DFT results

* TiSi2/CdS(0001) interface: DFT (r2SCAN) interface energy 0.724 J/m2
* P63/mcm Zr5Al3C(10-10) on P63/mmc InGaO3(0001): r²SCAN+rVV10 (remark: this method failed a lab check: work of separation) separation work 3.34 J/m2
* film of rhombohedral Bi(0001) on orthorhombic Sc2Se3(001): r²SCAN+rVV10 (remark: this method failed a lab check: work of separation) separation work 0.420 J/m2
* film of hexagonal MoC(10-10) on α-Al(111): r²SCAN+rVV10 separation work 3.79 J/m2, shortest interfacial contact distance 1.99 angstrom, Φ(MoC) − Φ(Al) 1.28 eV
* La2Ni16Ga (R3m): DFT (r2SCAN) maximum local magnetic moment 0.56 μ_B, spontaneous magnetization 0.33 T, spin polarization ratio at the Fermi energy (absolute value) 59 %, lowest energy among non-FM spin configurations, referenced to FM 29 meV per magnetic atom
* PbGa2O4 (Ama2), (011) facet: DFT (r2SCAN) (remark: may be polar) E_surf 1.11 J/m2
* film of Co(0001) on Sr-terminated SrHfO3(101): r²SCAN+rVV10 with HSE06 band edges Schottky barrier to the conduction band 2.20 eV
* rhombohedral RbDyO2(0001)/cubic Si(110), fit 4: r²SCAN+rVV10 with HSE06 band edges (remark: 4f levels left out) valence-band offset (RbDyO2 minus Si) -0.375 eV, conduction-band offset (RbDyO2 minus Si) 3.55 eV